vdW-DF-cx run on HfZr₂N₃ [P3̄m1] (remark: doubtful: it includes the strain energy of another functional's geometry) finished: formation energy = -2.20 eV/atom